Simulation summary

clean Si(001)-(2×1) surface, band of the bend of SiH bonded to three Si (2 modes per cell) at the reacting site after the step Si2H6(g) → Si2H5* + H* (at the two atoms of one dimer (bare Si and bare Si)), simulation cell of 2.4 nm²; rev-vdW-DF2 (remark: not checked against measurements; the product may have lower forms); infrared intensity I⊥ (per cell, field perpendicular to the surface plane): 0.1 km/mol